Task: estimate the DFT (PBEsol) result for tetragonal copper iron selenide [P-42m] (+1.5% equibiaxial strain in (001)).
Answer: magnetic moment 0.00 μB/atom

Task: estimate the LAK result for NiCo2Al2 [P3m1].
Answer: magnetic moment 0.68 μB/atom

Q: What does PBE+U give for monoclinic Gd2 Mo3 Si4 [P2_1/c]?
A: The magnetic moment is 1.55 μB/atom.

Q: What does PBE+U give for orthorhombic C2 Gd1 W1 [Pnma]?
A: The magnetic moment is 0.00 μB/atom.